A Cd_Ga center (site 7 of 7) in Ga7P2As3Sb2 (space group P1, triclinic) (1 of 14 replaced) was studied in MACE-MPA-0 (machine-learned potential), where its substitution energy equals 0.55 eV.

Within r2SCAN, a Sb_Se center (site 2 of 5) in ordered CdS0.375Se0.625 (space group P3m1, trigonal) (1 of 15 replaced) is found to have a substitution energy of 2.52 eV.

An Ag_Mg center in SrMg2Cu2Sn2 (space group R-3m, rhombohedral) (1 of 8 replaced) was studied in PBEsol, where its substitution energy equals 0.15 eV.

In substituting for Sn (site 2 of 3) in HfSn3S8 (space group Pm) (1 in 6) was studied in r2SCAN+rVV10, where its substitution energy equals 0.59 eV.

A Ga_Zn center (site 1 of 2) in ordered Cd0.75Zn0.25S (space group P3m1, trigonal) (1 of 6 replaced) was studied in PET-OMat-S (machine-learned potential), where its substitution energy equals 0.82 eV.

Within r2SCAN, Fe substituting for Ru in La2RuNi3Si4 (space group P-4m2) (1 in 4) is found to have a substitution energy of 1.39 eV.

An In_Ge center in La4GeAs2 (space group I-42d, tetragonal) (1 of 4 replaced) was studied in HSE06, where its substitution energy equals 1.19 eV.

Within r2SCAN+SOC, an Au_Cu center in copper(II) oxide (CuO) (space group P4_2/mmc, tetragonal) (1 of 16 replaced) (remark: doubtful: it includes the strain energy of another functional's geometry) is found to have a substitution energy of 1.51 eV.

Within r2SCAN+SOC, Al substituting for Ge (site 1 of 5) in VMo3Ge5Si3 (space group Pm) (1 in 10) (remark: doubtful: it includes the strain energy of another functional's geometry) is found to have a substitution energy of 0.07 eV.

A Ga_In center in ScPtIn2 (space group Cmcm, orthorhombic) (1 of 16 replaced) was studied in PBEsol, where its substitution energy equals -0.31 eV.

Within TM, an As_Se center (site 2 of 7) in ordered Hf0.5Zr0.5S0.25Se1.75 (space group P3m1, trigonal) (1 of 28 replaced) (remark: doubtful: it includes the strain energy of another functional's geometry) is found to have a substitution energy of 2.14 eV.

A S_P center in Ni5InP (space group P4/mmm, tetragonal) (1 of 4 replaced) was studied in PBEsol, where its substitution energy equals 0.83 eV.

Within PBEsol, an Y_Ba center (4-fold site) in ordered Ba2.5Sr0.5Mg2 (space group P4/mmm, tetragonal) (1 of 20 replaced) is found to have a substitution energy of 0.64 eV.

Bi substituting for W in triclinic CuWO4 (space group P-1) (1 in 4) was studied in r2SCAN (remark: not the ground state; doubtful: two programs disagree under PBEsol), where its substitution energy equals 7.26 eV.

A Nb_Ge center in argutite (germanium oxide) (1 of 16 replaced) was studied in PBEsol, where its substitution energy equals -1.80 eV.

A Hg_Al center in NbWAlC (space group P-3m1, trigonal) (1 of 8 replaced) was studied in optB86b-vdW (remark: doubtful: it includes the strain energy of another functional's geometry), where its substitution energy equals 1.14 eV.